{"compound": "perovskite BaTiO3 with 1 Zn and 2 Ta both substituting for Ti per 8 formula units", "system": "lowest-energy configuration found, zero stress, space group Cm, pseudocubic axes with a ≤ b ≤ c", "method": "LDA", "remark": "not checked against measurements; includes local shifts around the defects", "mean polar displacement Δ_Ti along a [Å]": 0.074, "mean Ti polar displacement ⟨u_b⟩ [Å]": 0.074, "average c-axis polar displacement of titanium atoms [Å]": 0.055}
{"compound": "an extra Zn atom in amorphous Pd80Si20", "system": "relaxed from the largest voids, mean over sites", "method": "r²SCAN", "remark": "a learned potential made the glass", "Bader charge of Zn at the transition state of the easiest hop [e]": 0.52, "QTAIM atomic volume of Zn at the saddle point of the hop with the smallest migration barrier [Å3]": 11.3, "magnetic moment of Zn at the easiest hop's saddle [μB]": 0, "nearest-neighbor distance of Zn at the saddle point of the lowest-barrier hop [Å]": 2.40}
{"compound": "interstitial silicon just below the aluminum-terminated (001) surface of θ-phase CuAl2", "system": "Si: 1.4 at./nm², strongest-binding site 2.15–5 Å deep", "method": "RPBE on rescaled rev-vdW-DF2 geometries", "remark": "the same calculation in rev-vdW-DF2 missed its lab check on pure metals; metastable, as a structure with a displaced host atom lies lower", "absorption energy (Si taken from solid Si, negative if exothermic) [eV]": 1.72, "ΔE relative to on-surface Si [eV]": 1.75}
{"compound": "β-Si3N4(0001) covered with NH2 (6.0 nm⁻²) and NH (6.0 nm⁻²)", "system": "gain peak (mostly the antisymmetric N-H stretch of weakly hydrogen-bonded NH2 bonded to Hf and Si) in the infrared difference spectrum (after less before, reacting groups only, field normal to the surface, 20 cm-1 line width) of the step N-H* + N-Hf(NH2)3* → (N)2Hf(NH2)2* + NH3 (earlier: HfCl4 binds at N-H and loses Cl as HCl, then NH3 replaces the grafted group's Cl with NH2, releasing HCl (three times)), lateral cell size 1.5 nm²", "method": "r2SCAN+rVV10", "remark": "not checked against measurements; the product may have lower forms", "increase in I_IR per cell, reported as one line of the same peak amplitude [km/mol]": 10}
{"compound": "substitutional Ga on an Hf site near the amorphous HfO2/amorphous InGaZn4O7 interface", "system": "1.0 Å into the amorphous HfO2 from interface 1, at a site bonded to 7 O, Fermi level at the VBM of amorphous InGaZn4O7, against α-Ga and hcp Hf", "method": "HSE", "remark": "one site in one model; includes a wider rearrangement of the stack; not converged with the cell's size; a hybrid's energy for a metal is a doubtful reference; not checked against measurements", "E^f (q = +1) [eV]": 5.40}
{"compound": "4H-carborundum", "system": "K_C, polytype 4H, C h-site, defect charge +1, spin 2S = 2, no carrier-phonon scattering, orientational average", "method": "HSE06 (partly with r2SCAN force constants) + T-matrix and Boltzmann transport", "remark": "the same calculation in r2SCAN missed its lab check on dopants that give free carriers; the defect's scattering is probably a little low; leaves out scattering by the defect's spin or reorientation; rough, as it's largely extrapolated to long waves; from a small supercell, whose images affect the defect strongly", "k_L (300 K, defect conc. 1e21 cm⁻³) [W m-1 K-1]": 70.1}
{"compound": "the reaction NiCp(NO)* → Ni(cyclo[CCHCHCHCH])(NO)* + H* on Si-terminated NiSi2(111) precovered with 2.6 N(CH3)2 per nm²", "system": "1.15 nm² cell", "method": "optB88-vdW//rev-vdW-DF2", "remark": "the same calculation in rev-vdW-DF2 missed its lab check on clean surfaces' barriers; the barrier may be too low, as DFT didn't follow the whole path; it binds differently on the clean surface", "difference in gas-referenced transition-state energy between the covered and clean surfaces (covered − clean) [eV]": 0.40}
{"compound": "added Nb atom in a-Si3N4", "system": "q = +2, midgap Fermi level, mean over the most stable site in each supercell", "method": "PBEsol on r2SCAN geometries", "remark": "not checked against measurements; a learned potential made the glass; the guest binds to a flaw of the glass in some cells", "E_sol vs. bulk Nb [eV]": 1.55, "solution energy relative to a free niobium atom [eV]": -6.16}
{"compound": "OH-terminated α-cristobalite SiO2(101) with 4.9 single Si-OH groups per nm²", "system": "band of the Y-O stretch of OH bonded to Y (one mode per cell) at the reacting site before the step Y-O-H* + HfCl4 → Y-O-HfCl3* + HCl (earlier: YCp3 binds at O-H and loses Cp as CpH, then H2O replaces the grafted group's Cp with OH, releasing CpH (twice)), lateral cell size 1.6 nm²", "method": "r2SCAN+rVV10", "remark": "one OH had gained or lost an atom beforehand, which the equation doesn't show", "average length of the bonds undergoing the stretching vibration [Å]": 2.032}
{"compound": "the aqueous cleavage of the Si-Si bond of Si(OSiH3)(SiH3)(OH)-SiH3 (a cluster model of silicon with oxygen) by F⁻", "system": "3 further explicit waters, etchant at 1 mol/L, associative path", "method": "ωB97M-V/C-PCM//B3LYP-D4", "remark": "this method missed its lab check", "Δ‡G at 25 °C (greatest increase from the reactants or any preceding local minimum) [kJ/mol]": 32.8, "log10 of the Eyring rate constant per bond (s⁻¹) at 25 °C and 1 M etchant": 7.1}
{"compound": "polar orthorhombic (Pca21) ZrO2 with Mg on 3.12% of the cation sites and Ta on 6.25% of the cation sites", "system": "stress-free, one quasi-random Zr29Ta2MgO64 cell, lowest unconstrained path found for polarization reversal in 32 formula units", "method": "HSE06 on r2SCAN+rVV10 geometries", "theoretical band gap (at the transition state) [eV]": 5.50}
{"compound": "ZrCpCl3* + AlI2* → ZrCpCl2* + AlClI2* over the Al-terminated D0₂₃-ZrAl3(110) slab", "method": "r2SCAN+rVV10//rev-vdW-DF2", "remark": "the same calculation in rev-vdW-DF2 missed its lab check", "ΔE‡ from the separately adsorbed reactants [eV]": 0.26}